Computed values

Task: estimate the DFT (PBEsol) result for ordered Mg0.5Zn0.5O in #156 ((0001) in-plane biaxial strain of -4.5%).
Answer: min. optical phonon freq. at Γ (imag. as negative) 101.4 1/cm and orientationally averaged electronic relative permittivity εr,∞ 3.757

Q: What does MACE-MPA-0 (machine-learned potential) give for TiSiO4 in C2?
A: The min. optical phonon freq. at Γ (imag. as negative) is 39.25 1/cm.

Task: estimate the DFT (PBEsol) result for LiCuClBr in #156.
Answer: min. optical phonon freq. at Γ (imag. as negative) 35.22 1/cm

Task: estimate the DFT (r2SCAN) result for Cu3Au-type ScPt3.
Answer: min. optical phonon freq. at Γ (imag. as negative) 121.0 1/cm

Q: What does PBE+D3(BJ) give for hexagonal sodium antimonide ((0001) in-plane biaxial strain of +1.5%)?
A: The min. optical phonon freq. at Γ (imag. as negative) is 43.35 1/cm.

Task: estimate the PET-MAD-S 1.6 (machine-learned potential) result for Ga2AlN3 in #156 (+3% (0001) biaxial strain, out-of-plane dimension fixed).
Answer: min. optical phonon freq. at Γ (imag. as negative) 129.2 1/cm

Task: estimate the DFT (PBEsol) result for a sheet of In2SeS (+2.4% biaxial strain in its plane).
Answer: min. optical phonon freq. at Γ (imag. as negative) 39.52 1/cm

Q: What does SevenNet-l3i5+D3(BJ) (machine-learned potential) give for Pb2ZnI6 in #156?
A: The min. optical phonon freq. at Γ (imag. as negative) is 10.08 1/cm.

Q: What does MACE-MPA-0 (machine-learned potential) give for MnCoPtNi in #47?
A: The min. optical phonon freq. at Γ (imag. as negative) is 146.8 1/cm.

Task: estimate the PET-MAD-S 1.6 (machine-learned potential) result for ordered Zr0.5Ti0.5N in #187.
Answer: min. optical phonon freq. at Γ (imag. as negative) 206.0 1/cm

Q: What does SevenNet-l3i5 (machine-learned potential) give for ordered W0.5Mo0.5O3 in #25?
A: The min. optical phonon freq. at Γ (imag. as negative) is -179.5 1/cm.

Task: estimate the RPBE result for hcp tantalum metal.
Answer: min. optical phonon freq. at Γ (imag. as negative) -64.35 1/cm

Q: What does MACE-MPA-0 (machine-learned potential) give for mercuric telluride (HgTe) in #154?
A: The min. optical phonon freq. at Γ (imag. as negative) is 23.58 1/cm.

Q: What does SevenNet-l3i5 (machine-learned potential) give for PtCoSi in F-43m?
A: The min. optical phonon freq. at Γ (imag. as negative) is 173.2 1/cm.

Q: What does DFT (PBEsol) give for praseodymium hexaboride (PrB6) in #221 (remark: not the ground state)?
A: The min. optical phonon freq. at Γ (imag. as negative) is 168.5 1/cm.

Q: What does PBE+SOC give for CuAu-ordered Ga2PAs in P-4m2 (-3% biaxial strain in the (001) plane)?
A: The min. optical phonon freq. at Γ (imag. as negative) is 78.87 1/cm.